Simulation summary

Within DFT (r2SCAN), tetragonal Cu4KS3 in P4/mmm, tetragonal is found to have an average Bader charge of K of 0.83 e, an average Bader charge of Cu of 0.51 e and an average Bader charge of S of -0.96 e.